Compound & Space group & Functional & Result \\
\hline
Ru$_{2}$HfSb & P4/mmm, no. 123 & r²SCAN & interband contribution to ε$_{2}$ at 0.5 eV 28; interband contribution to ε$_{2}$ at 0.75 eV 24; interband contribution to ε$_{2}$ at 1 eV 14; interband contribution to ε$_{2}$ at 1.25 eV 15; interband contribution to ε$_{2}$ at 1.5 eV 13; interband contribution to ε$_{2}$ at 2 eV 19 \\
MgRhAgIn & F$\bar{4}$3m, no. 216 & r²SCAN & interband contribution to ε$_{2}$ at 3 eV 8.8; interband contribution to ε$_{2}$ at 5 eV 5.0 \\
AuSn$_{3}$As$_{2}$ & Immm, no. 71 & r²SCAN & interband contribution to ε$_{2}$ at 0.5 eV 91; interband contribution to ε$_{2}$ at 0.75 eV 74; interband contribution to ε$_{2}$ at 1 eV 83; interband contribution to ε$_{2}$ at 1.25 eV 70; interband contribution to ε$_{2}$ at 1.5 eV 47; interband contribution to ε$_{2}$ at 2 eV 28 \\
BaCuGa2Si & Imm2 & r²SCAN & interband contribution to ε$_{2}$ at 3 eV 15; interband contribution to ε$_{2}$ at 5 eV 8.2 \\